Calculated properties

BEEF-vdW on rev-vdW-DF2 geometries gives an ordered monolayer of the thiol C6HF5S (R-SH → RS* + ½ H2, R = pentafluorophenyl) on bare Ag(111) (2.78 molecules per nm², 1 per cell) (remark: not checked against measurements; without the metal adatoms that real thiolates bind) a reaction energy per molecule (from the uncoated surface and the gas, negative if favourable) of -0.71 eV. rev-vdW-DF2 predicts that an ordered monolayer of the carboxylic acid C13H26O2 (R-COOH → RCOO* + H*, R = dodecyl, H* on a surface anion) on bare AlN(10-10) (4.32 molecules per nm², 2 per cell) (remark: not checked against measurements) has a reaction energy per molecule (from the uncoated surface and the gas, negative if favourable) of -4.87 eV and a reaction energy per area (from the uncoated surface and the gas, negative if favourable) of -21.1 eV/nm². BEEF-vdW on rev-vdW-DF2 geometries gives an ordered monolayer of the alcohol C8H18O (R-OH → RO* + H*, R = octyl, H* on a surface anion) on bare rutile GeO₂(110) (coverage 2.8 molecules nm⁻², 1 per surface cell) (remark: not checked against measurements; sensitive to the slab's thickness) a reaction energy per molecule (from the uncoated surface and the gas, negative if favourable) of -1.58 eV. BEEF-vdW on rev-vdW-DF2 geometries gives an ordered monolayer of the amine C18H39N (R-NH2 → RNH2*, R = octadecyl) on unmodified rhodium (111) (coverage 4.02 molecules nm⁻², 1 per surface cell) (remark: not checked against measurements) a reaction energy per molecule (from the uncoated surface and the gas, negative if favourable) of -1.78 eV and a work function of the uncoated surface of 5.35 eV.